Calculated properties

According to DFT (r2SCAN), MgHfAuIn [P4mm] has a density of states at the Fermi energy including spin-orbit interaction of 0.47 per eV per atom.

According to DFT (r2SCAN), Mg$_{6}$PdGa$_{2}$ [P-62m] has a Drude plasma frequency of 5.35 eV, a root-mean-square Fermi velocity of 7.57 ×10⁵ m/s, an interconnect figure of merit ρλ of 14.3 ×10⁻¹⁶ Ω m², a lowest Drude plasma frequency of 5.11 eV, a maximum plasma energy ħω_p of 5.78 eV and a figure of merit ρλ along the optimal transport axis of 13.3 ×10⁻¹⁶ Ω m².